Computed values

| Crystal | Space group | System | Theory | Remark | Result |
|---|---|---|---|---|---|
| gas-phase oxidative addition Pt(acac)2 + CH3CH2I → Pt(C2H5)(acac)2I | - | acac: acetylacetonate | PW6B95-D3(BJ)//ωB97X-D3(BJ) | the same calculation in ωB97M-V missed its lab check on transition metals' reaction enthalpies | reaction enthalpy at 298 K -24.4 kJ/mol |
| diamond cubic Si | Fd-3m | Bi on Si's site next to Pt on Si's site, net spin 0 μB at charge +1 and 1 μB at charge 0 | HISS | the spin is unsure; such values missed their lab check | relaxation energy (charge +1, from the geometry of charge 0) 0.29 eV; relaxation energy (charge 0, from the geometry of charge +1) 0.19 eV |
| a Si vacancy near the interface of SiO2 on Si(111) | - | 4.0 Å into the Si from interface 1, at a site bonded to 4 Si | r²SCAN | one site in one model; shallow levels aren't counted; a nearby site is lower; a lower state of another sort isn't counted | stable charge with the Fermi level at the VBM of Si 0.00 e; stable charge with the Fermi level at the CBM of Si -1 e |
| amorphous InGaZnO4 with 6.9 OH per nm² | - | O atom (in C4H13N2OZr; bonded to H and Zr; accepting an H bond from O) of the adsorbed product of the step O-Zr(NMe2)3* + H2O → O-Zr(NMe2)2(OH)* + HNMe2 (earlier: Zr(NMe2)4 binds at O-H and loses NMe2 as HNMe2), coverage 0.86 per nm² | r2SCAN ΔSCF on r2SCAN+rVV10 geometries | not checked against measurements; one small patch, and a learned potential made the glass; the surface is metastable, as it has a lower form; the product may have lower forms | core-level O 1s binding-energy shift (relative to O bonded to 2 H in gaseous H2O) -3.88 eV; initial-state part of the O 1s shift (relative to O bonded to 2 H in gaseous H2O) -0.62 eV; final-state (screening) part of the O 1s shift (relative to O bonded to 2 H in gaseous H2O) -3.26 eV |
| gas-phase formation of Zr(CH3CH2O)Cl3 and HCl from ZrCl4 and CH3CH2OH by protonolysis | - | - | ωB97X-D3(BJ) | - | activation entropy at 298 K and 1 bar (from separated reactants, singlet path) -154.5 J/(mol K); zero-point contribution to the activation enthalpy (from separated reactants, singlet path) -9.5 kJ/mol |
| splitting of MoO2(OH)-OMoO2OH (model cluster for MoO3) at its Mo–O bond by aqueous HF with two etchant molecules taking part | - | 3 additional explicit water molecules, 1 M preassociated etchant, incoming ligand binds to the metal first | B3LYP-D4/C-PCM | this method missed its lab check; a lower path may exist; the metal has fewer neighbors than in many solids, so may react far more easily than its film; the metal may hold too few waters; ωB97M-V's barriers on metals are below measured ones; forms with a further bridge, which can be much lower, were left out | Gibbs energy rise at 25 °C (between the two points that set ωB97M-V's barrier) 51.1 kJ/mol |
| thermal ALD of NiAl on Al-terminated NiAl(100) from Ni(dmap)2, then AlCl3, then H2 | - | doses: 10 Pa for 2 s then 100 Pa for 10 s then 100 Pa for 10 s, with 5 s purges, dmap: 1-dimethylamino-2-propoxide | a mean-field microkinetic model on optB88-vdW//rev-vdW-DF2 (worse than guessing on published processes) | this model missed its lab check; growth from the precursor alone may be false; the precursor already loosens a ligand as it lands; the model has no sink for the precursor's carbon, so any that stays limits growth; saturation is unsure, as dense layers rebuild the surface; unlimited, CVD-like growth from an endless supply of gas, off the film's composition, with solid C favoured | net Al growth per cycle (100 °C) 0.00 atoms/nm²; net Ni growth per cycle (100 °C) 4.6 atoms/nm² |
| reaction AlCl* → Al* + Cl* on Al/Cu-terminated η2-CuAl(001) (axes b < c < a) | - | - | RPBE//rev-vdW-DF2 | this method puts whole depositions too far uphill | reaction energy (each species adsorbed separately) -0.20 eV |
| orthorhombic PbZrO3 | Pbam | H at an interstitial site | HSE | this charge state isn't settled | distance from the H atom to its nearest neighbour, Pb (charge -3) 2.01 Å |
| tetragonal SrTiO3 | I4/mcm | Cr-for-Ti substitution, spin-polarized, total moment 0 μB at charge state +2 and 1 μB at charge state +1 | HSE | the same atoms are lower as another defect; depends on the cell's size; the host itself traps this carrier about as well; may include a distortion of the host itself | transition level above valence band (+2/+1) 0.58 eV; transition level below conduction band (+2/+1) 2.78 eV |
| V migration along the hcp Ru (10-12)[1-210] symmetric tilt GB | - | - | RPBE | the same calculation in r2SCAN missed its lab check; may depend on the cell's width | activation energy in the easiest direction minus the bulk's -1.01 eV; activation energy in the easiest direction minus the bulk's, plus the segregation energy -1.37 eV |
| the gas-phase protolysis WBr3Cl2 + HCl → WBr2Cl3 + HBr | - | - | ωB97X-D3(BJ) | - | W-Cl distance (new bond in the first product) 2.22 Å; W-Cl Mayer bond order (new bond in the first product) 1.24; Hirshfeld charge on the W in the first product 0.46 e; H-Br distance (new bond in the second product) 1.42 Å; H-Br Mayer bond order (new bond in the second product) 0.99 |
| (10-10) surface of GaN with one NH2 bonded to each outermost gallium atom and one H to each outermost nitrogen atom | - | etch step *Ga + *NH2 + HF(g) → *Ga-F + NH3(g) (HF turning NH2 into NH3; once the site has reacted with 1 HF), simulation cell of 0.99 nm² | rev-vdW-DF2//r2SCAN+rVV10 | not checked against measurements; a barrierless path may exist; a higher saddle may lie on the way; a lower path may exist; the saddle covers only a later part of the step; the saddle may be that of another motion | activation barrier (from the start of the path) 1.25 eV; transition-state energy (relative to the separated reactants) 0.55 eV; overall barrier (largest rise from any state to a later one, desorption included) 1.25 eV |
| hydrogen interstitial defect in a-In-Zn-O, In/Zn = 2/1 | - | S3 (168-atom structural model) | r2SCAN + transition-state theory | a learned potential made the glass; the activation energy is too high, to judge by measurements | log10 of the diffusivity's Arrhenius prefactor in cm²/s (charge +1, 100 to 400 °C) -1.5 |
| the reaction CH3CH2I* → C2H5* + I* on Mo(110) precovered with 1.1 PhMe per nm² | - | 1.75 nm² cell | harmonic transition-state theory on RPBE//rev-vdW-DF2 | any barrier to entering the layer is left out; further bonds break past the saddle | log10 of the reaction probability per collision from the gas (300 °C, if the layer doesn't block it) -1.3 |
| interstitially incorporated Mo in amorphous MgSiO3 | - | +3 charge state, Fermi level at the middle of the gap, averaged over supercells using the most stable site in each | PBEsol on r2SCAN geometries | not checked against measurements; a learned potential made the glass | solution energy (against bulk Mo) 3.35 eV; solution energy (against a free Mo atom) -3.77 eV |
| Si–Br cleavage through HF-assisted water attack on SiH3-Br in aqueous solution | - | 3 extra explicit H2O, [etchant] = 1 M, associative pathway | r2SCAN-D4/SMD//B3LYP-D4 | this method missed its lab check; another of the molecules may react from a side branch more easily; another path, with a much lower barrier, may be taken instead; rough, as its top isn't a saddle | Gibbs energy barrier at 25 °C (largest rise from the reactants or any minimum reached first) 29.3 kJ/mol; log10 of the Eyring rate per bond in s⁻¹ (25 °C, 1 mol/L of etchant) 7.7 |
| gas-phase dissociative ionization e⁻ + MnCp(CO)(SMe2) → MnCp(CO)⁺ + Me2S + 2 e⁻ | - | - | r2SCAN-D4//ωB97X-D3(BJ) | not checked against measurements | thermochemical threshold energy at 0 K 7.51 eV |
| indium gallium oxide (amorphous, 2 In per 1 Ga) | - | In atom (bonded to 5 O and 1 H; to 6 O without the defect; 2.27 Å from the defect) at an O vacancy holding one H (charge -1; as H on metal; the missing O was bonded to 2 In and 1 Ga; nearest metals Ga at 1.9 Å, In at 2.2 Å, In at 2.3 Å, In at 3.0 Å and In at 3.6 Å) | LAK on r2SCAN geometries | such values missed their lab check, which had only other elements; a learned potential made the glass; it may ionize in a larger cell; metals trap two of the electrons, and in HSE06 such forms are almost never as stable as charge +1; includes a lasting rearrangement of the glass | quadrupole coupling C_Q of ¹¹⁵In 234 MHz |
| cubic CoSi | P2_13 | free-standing (100) slab, 3.07 nm thick,, thickness 56 atomic layers, Co and Si outermost on each face, cut 1.32 Å above the subsurface Co/Si layer, 300 K, current flow in the less conducting <100> direction of the film plane, resolved by atomic-sphere projection | r²SCAN | magnetic here, unlike the bulk, perhaps spuriously; functionals differ widely on its moments | share of the ballistic conductance (layer 13 from the top, Si) 0.1 %; share of the ballistic conductance (layer 14 from the top, Co) 1.5 %; share of the ballistic conductance (layer 15 from the top, Co) 1.6 %; share of the ballistic conductance (layer 16 from the top, Si) 0.1 %; share of the ballistic conductance (layer 17 from the top, Si) 0.1 %; share of the ballistic conductance (layer 18 from the top, Co) 1.8 % |
| surface-hydroxylated m-HfO2(-111) (2.3 OH_t and 2.3 OH_br per nm²) | - | adsorbed product of the step O-H* + Ta(NtBu)(NEt2)3 → O-Ta(NtBu)(NEt2)2* + HNEt2, adsorbed at an areal density of 0.76/nm² | r2SCAN on r2SCAN+rVV10 geometries | the product may have lower forms | shift of the vacuum level by the adsorbate (relative to the adsorbate-free surface) -0.82 eV |
| amorphous phase of In-Ga-Zn-O with 2:1:3 cation stoichiometry | - | O atom (bonded to 2 In and 1 Ga at 1.87 to 2.12 Å), defect-free quenched configuration #4 | r²SCAN | such values missed their lab check; a learned potential made the glass; the sign means little, as η is near 1 | quadrupole coupling C_Q of ¹⁷O 5.19 MHz; field-gradient asymmetry η 0.91 |
| a bilayer of HfSSe (Se-Hf-S from the bottom) on SnS2 in AbC BcA stacking | - | sites lettered from the bottom, anions in capitals, strained to a common lattice | r2SCAN+rVV10 | not checked against measurements | energy relative to AbC AbC stacking 10.99 meV per unit cell; interlayer spacing between the facing atomic planes 3.168 Å; electrostatic potential step (vacuum above minus below) 104.8 mV; interlayer shear mode of rigid layers 14.0 cm-1; interlayer breathing mode of rigid layers 30.5 cm-1; electron transfer from the lower layer to the upper -2.11 ×10¹² cm⁻² |
| the product complex of the gas-phase ligand exchange Rh(acac)(cod) + SiH(CH3)3 → RhH(cod) + Si(CH3)3(OC(CH3)(CHC(CH3)(O))) | - | singlet; acac: acetylacetonate, cod: 1,5-cyclooctadiene | ωB97X-D3(BJ) | - | entropy at 298 K and 1 bar relative to the separated reactants -172.9 J/(mol K); total Hirshfeld charge on the first reactant's atoms -0.08 e |